Simulation summary

DFT (PBE) gives Sc5B4N3 (P-3m1, no. 164) a net magnetic moment of 0.00 μB per atom.